Computed values

## HgO [I4/mmm]
r²SCAN results
resistivity times mean free path along worst axis: 113 ×10⁻¹⁶ Ω m²

## La₃FeAl₃Si₂ [P6̄2m]
r²SCAN results
resistivity times mean free path along worst axis: 94.0 ×10⁻¹⁶ Ω m²

## Sc2ZrZn5 [I4/mmm]
r²SCAN results
resistivity times mean free path along worst axis: 24.8 ×10⁻¹⁶ Ω m²
spin polarisation of current: -16 %

## CaNi₂O₄ [Pnma]
r2SCAN+U results
resistivity times mean free path along worst axis: 115 ×10⁻¹⁶ Ω m²
spin polarisation of current: 100 %

## AgZn₂In₂ [C2/c]
r²SCAN results
resistivity times mean free path along worst axis: 13.3 ×10⁻¹⁶ Ω m²

## SrMg₃Ag [P2₁/m]
r²SCAN results
resistivity times mean free path along worst axis: 19.4 ×10⁻¹⁶ Ω m²

## TiPdSb [P-62m]
r²SCAN results
resistivity times mean free path along worst axis: 155 ×10⁻¹⁶ Ω m²

## CaMg₇ [P6̄m2]
r²SCAN results
resistivity times mean free path along worst axis: 18.5 ×10⁻¹⁶ Ω m²

## Co₃Be₂Si [P3̄m1]
r²SCAN results
resistivity times mean free path along worst axis: 11.8 ×10⁻¹⁶ Ω m²

## Sc3Te [Pnma]
r²SCAN results
resistivity times mean free path along worst axis: 163 ×10⁻¹⁶ Ω m²

## Co₃RuAl₄ [P4/mmm]
r²SCAN results
resistivity times mean free path along worst axis: 20.1 ×10⁻¹⁶ Ω m²

## Ni2Pt2Cu [Immm]
r²SCAN results
resistivity times mean free path along worst axis: 12.2 ×10⁻¹⁶ Ω m²
spin polarisation of current: 54 %

## Y3SnS2 [P-3m1]
r²SCAN results
resistivity times mean free path along worst axis: 53.5 ×10⁻¹⁶ Ω m²

## YGeSi [Cmcm]
r²SCAN results
resistivity times mean free path along worst axis: 37.8 ×10⁻¹⁶ Ω m²

## Fe₅Te₄ [C2/m]
r²SCAN results
resistivity times mean free path along worst axis: 51.4 ×10⁻¹⁶ Ω m²

## PdZn3 [Pmmn]
r²SCAN results
resistivity times mean free path along worst axis: 14.1 ×10⁻¹⁶ Ω m²

## Hf4AlC3 [P63/mmc]
r²SCAN results
resistivity times mean free path along worst axis: 79.5 ×10⁻¹⁶ Ω m²

## Hf₂Cu [C2/m]
r²SCAN results
resistivity times mean free path along worst axis: 27.5 ×10⁻¹⁶ Ω m²

## Zn2Al7 [P-31m]
r²SCAN results
resistivity times mean free path along worst axis: 6.37 ×10⁻¹⁶ Ω m²

## HfCo₂Zn [P4/mmm]
r²SCAN results
resistivity times mean free path along worst axis: 96.0 ×10⁻¹⁶ Ω m²

## WPt9Zn2 [P4/mmm]
r²SCAN results
resistivity times mean free path along worst axis: 27.8 ×10⁻¹⁶ Ω m²

## W₃Mo [P4/mmm]
r²SCAN results
resistivity times mean free path along worst axis: 8.32 ×10⁻¹⁶ Ω m²

## Ba3Ag2Zn [P4/mmm]
r²SCAN results
resistivity times mean free path along worst axis: 22.2 ×10⁻¹⁶ Ω m²

## NdMnSi₂ [Cmcm]
r²SCAN results
resistivity times mean free path along worst axis: 61.2 ×10⁻¹⁶ Ω m²

## Ba2Sr2Pd [P4/mmm]
r²SCAN results
resistivity times mean free path along worst axis: 34.0 ×10⁻¹⁶ Ω m²

## TiZn3 [P63/mmc]
r²SCAN results
resistivity times mean free path along worst axis: 17.6 ×10⁻¹⁶ Ω m²

## HfZrPd₂Cu₂In₂ [P4̄m2]
r²SCAN results
resistivity times mean free path along worst axis: 17.7 ×10⁻¹⁶ Ω m²

## Ti5Ge2Sb2 [Cmce]
r²SCAN results
resistivity times mean free path along worst axis: 46.6 ×10⁻¹⁶ Ω m²

## Pt₂AuZn₇ [P3m1]
r²SCAN results
resistivity times mean free path along worst axis: 15.5 ×10⁻¹⁶ Ω m²

## YMg₂Ga₃ [P3̄m1]
r²SCAN results
resistivity times mean free path along worst axis: 11.9 ×10⁻¹⁶ Ω m²

## Ba₃InAlSi₂ [Imm2]
r²SCAN results
resistivity times mean free path along worst axis: 423 ×10⁻¹⁶ Ω m²

## Sr₃La₃ScTe₈ [R3̄m]
r2SCAN+rVV10 results
resistivity times mean free path along worst axis: 41.0 ×10⁻¹⁶ Ω m²